At the LDA level, the (110) surface of Pt3Ni in Pmmm (8.8 Å film) shows a computed VBM–CBM gap of 0.0 eV.

At the TASK level, the point defect Se_O in monoclinic Sr2Bi2O2S3 in C2/m (1-in-6 replacement) shows a computed maximum bandgap in the neighbourhood of the Fermi energy of 2.615 eV and a computed energy separation between the highest filled and lowest empty states of 2.615 eV.

According to GGA-PBEsol, trigonal NbWMn4 in P-3m1 has a lattice parameter along the a axis of 4.703 Å, a length of lattice vector c of 7.737 Å, a crystal density of 11.13 g/cc, a mean distance to the closest neighbouring atom of 2.450 Å and a closest atom–atom distance of 2.278 Å.

When Ag (Fm-3m) is measured, the work function is 4.3 eV (bulk). According to HISS, the (311) surface of Ag in Fm-3m (8.6 Å film) has a vacuum work function of 4.1 eV.

At the GGA-PBEsol level, the point defect Hf_Ti in orthorhombic TiNb6Ga in Amm2 (1-in-4 replacement) shows an electronic DOS in a window of about ±0.4 eV centered on the Fermi energy of 1.004 states/eV per atom.

According to HSE, trigonal Cu4Al in P-3m1 (remark: doubtful: it includes the strain energy of another functional's geometry) has a formation enthalpy of 0.0 eV/atom.

At the r²SCAN level, Sc substituting for Cr in CrMnO4 in Cmcm (1 in 6) (remark: not the ground state) shows a lattice parameter along the a axis of 5.632 Å, a cell parameter along the b axis of 8.136 Å, a length of lattice vector c of 6.281 Å, an average nearest-neighbor distance at the 4-coordinate dopant site of 1.964 Å and a change in average atomic volume of -1.363 %.

At the OFR2 level, the (10-10) face of trigonal Na2ThF6 in P321 (film thickness 10.4 Å) shows an IP of 7.7 eV.

According to r²SCAN, the point defect F_B in orthorhombic nickel monoboride in Cmcm (1-in-12 replacement) has an energy of substitution of 0.5 eV.

According to r²SCAN, hexagonal ZrCo3Si2 in P6/mmm has an electronic DOS in a window of about ±0.4 eV centered on the Fermi energy of 0.561 states/eV per atom.

According to r²SCAN, the (10-10) face of rhombohedral Ru5Ni in R32 (film thickness 8.0 Å) has a mean distance to the closest neighbouring atom of 2.520 Å, a geometric slab thickness excluding atomic radii of 6.495 Å and a closest atom–atom distance of 2.467 Å.

At the GGA-PBEsol level, the point defect Sn_Ta in tetragonal silver hexafluorotantalate in P4_2/mcm (1-in-4 replacement) (remark: doubtful) shows a total spin magnetic moment of the cell of 0.263 μ_B and a max. atomic spin moment m_s of 0.215 μ_B.

When YNbO4 (C2/c) is measured, the optical gap is 4.1 eV (absorbance spectrum). According to DD-RSH-CAM, fergusonite YNbO4 in C2/c has a computed maximum bandgap in the neighbourhood of the Fermi energy of 6.281 eV and a computed energy separation between the highest filled and lowest empty states of 6.281 eV.

At the rVV10 level, the (1 0 0) face of monoclinic BaIrCu in C2/m (film thickness 10.6 Å) shows a vacuum work function of 2.8 eV.

According to MS-B86bl, tetragonal MnAlSi in P4/nmm has a computed VBM–CBM gap of 0.0 eV.

At the GGA-PBEsol level, the (1 0 0) face of tetragonal ordered In0.4Ga0.2Al0.4Sb in I-4m2 (film thickness 6.7 Å) shows a specific surface energy of 0.6 J/m².

At the HSE level, the (1 0 0) face of tetragonal SrRh2Zn2 in I4/mmm (film thickness 4.3 Å) shows a computed VBM–CBM gap of 0.0 eV.

According to HISS, the (0 0 1) face of orthorhombic ScTiNi in Pnma (film thickness 14.7 Å) (remark: doubtful: it includes the strain energy of another functional's geometry) has a specific surface energy of 2.0 J/m².

At the r2SCAN+SOC level, the (1 0 1) face of tetragonal AuAl in P4/nmm (film thickness 8.8 Å) shows a vacuum work function of 4.4 eV.

At the rev-vdW-DF2 level, the (0 0 1) face of orthorhombic CaMgS2 in Cmcm (film thickness 8.2 Å) (remark: doubtful: it includes the strain energy of another functional's geometry) shows a specific surface energy of 0.5 J/m².

At the LDA level, rhombohedral Sr3TaNbO8 in R3m shows an electron effective mass of 0.43 m_0.

At the r²SCAN level, the point defect Bi_Ag in cubic PtAg3 in Pm-3m (1-in-24 replacement) shows an energy of substitution of 0.0 eV.

At the GGA-PBEsol level, orthorhombic ZrFeH in Pmma shows a longitudinal wave velocity of the polycrystalline aggregate of 5.730 km s⁻¹, a S-wave velocity of the polycrystalline material of 2.878 km s⁻¹ and a Θ_D (elastic) of 430.2 K.

According to vdW-DF3-opt2, the (11-20) surface of Sc4GaC2Sb in P-6m2 (6.6 Å film) (remark: doubtful) has a vacuum work function of 3.2 eV.

At the r²SCAN level, monoclinic Cs2BaZnCdS4 in Cm (remark: doubtful) shows a harmonic mean of the directional hole effective masses of 1.127 m_0.

According to r²SCAN, the point defect Pb_In in rhombohedral ordered ZnIn1.5Al0.5O4 in R-3m (1-in-6 replacement) (remark: doubtful) has a total spin magnetic moment of the cell of 0.125 μ_B and a max. atomic spin moment m_s of 0.025 μ_B.

According to LDA, the (11-20) surface of Mo4GaGeC2 in P-6m2 (4.6 Å film) (remark: doubtful: it includes the strain energy of another functional's geometry) has a specific surface energy of 2.5 J/m².

According to LDA, Ga substituting for Fe in a sheet of Fe2NiTe2 (1 in 8) has an electronic DOS in a window of about ±0.4 eV centered on the Fermi energy of 0.849 states/eV per atom, a spin polarization around the Fermi energy of -26.04 % and a max. atomic spin moment m_s of 2.405 μ_B.

At the BEEF-vdW level, trigonal Ir2Cu3Al3 in P3m1 shows a computed VBM–CBM gap of 0.0 eV.

At the PBEsol+DMFT level, NbO-type molybdenum mononitride shows a largest lasting magnetic moment of any d shell in the paramagnetic regime of 0.068 μ_B and a largest instantaneous d-electron local moment of 1.703 μ_B.

At the rigid-ion Morse (force field) level, trigonal Sc2Zn2O5 in P-3m1 shows a minimum optical phonon frequency ω_min at the Γ point (imaginary modes negative) of 61.86 cm^-1.

At the r2SCAN+D4 level, the (11-20) face of rhombohedral ordered Mg0.25Hg0.5Zn0.25Te in R3m (film thickness 9.0 Å) (remark: doubtful: it includes the strain energy of another functional's geometry) shows a specific surface energy of 0.3 J/m².